Simulation summary

orthorhombic Ba2CaBi2 [Ibam, #72] | r2SCAN+rVV10 | distance to the next valence band 0.32 eV
triclinic Rb2U3O8(TeO3)2 [P-1, #2] | r2SCAN | distance to the next valence band 0.30 eV
orthorhombic Mg2ZnSeS2 [Cmc21, #36] | r2SCAN | distance to the next valence band 0.00 eV
In2AlF9 [P321] | r2SCAN | distance to the next valence band 0.00 eV
orthorhombic Na4Ag2AsP [Amm2, #38] | r2SCAN | distance to the next valence band 0.10 eV
trigonal RbPbTmBr6 [P312, #149] | r2SCAN+rVV10 | distance to the next valence band 0.44 eV
triclinic C4H9CaCl2N3O11 [P-1, #2] | r2SCAN+rVV10 | distance to the next valence band 0.04 eV
tetragonal NaZn2AlSe4 [I-42m, #121] | r2SCAN+rVV10 | distance to the next valence band 0.08 eV
ZnInGaTe2Se2 [P1] | r2SCAN+rVV10 | distance to the next valence band 0.04 eV
triclinic C15H17AuBrN5 [P-1, #2] | r2SCAN+rVV10 | distance to the next valence band 0.02 eV
monoclinic Rb6Au2H3Br [C2/m, #12] | r2SCAN+rVV10 | distance to the next valence band 1.14 eV
SrAl2Te4 [I4/m] | r2SCAN+rVV10 | distance to the next valence band 0.09 eV
Cs2GaBSe4 [C2] | r2SCAN+rVV10 | distance to the next valence band 0.22 eV
orthorhombic RbLiTeS3 [Cmcm, #63] | r2SCAN+rVV10 | distance to the next valence band 0.58 eV
monoclinic C14H14BrNO2 [Cc, #9] | r2SCAN+rVV10 | distance to the next valence band 0.00 eV
monoclinic C9H11BrN2O4 [P21, #4] | r2SCAN+rVV10 | distance to the next valence band 0.00 eV
orthorhombic Sn(SCN)F [Pnma, #62] | r2SCAN+rVV10 | distance to the next valence band 0.00 eV
tetragonal LaYCu2O2S2 [P4mm, #99] | r2SCAN | distance to the next valence band 0.00 eV
Rb2LiSbBr6 [Fm-3m] | r2SCAN+rVV10 | distance to the next valence band 0.73 eV
orthorhombic Cs3HSe [Pmmn, #59] | r2SCAN+rVV10 | distance to the next valence band 0.00 eV
monoclinic Ba6Y2Ga4O15 [P2/c, #13] | r2SCAN | distance to the next valence band 0.00 eV
Rb2Na3CuAs2 [P63/mmc] | r2SCAN+rVV10 | distance to the next valence band 0.00 eV
orthorhombic Ca3TaAs3O [Pnma, #62] | r2SCAN | distance to the next valence band 0.00 eV
trigonal SrMg2S3 [P-3m1, #164] | r2SCAN | distance to the next valence band 0.13 eV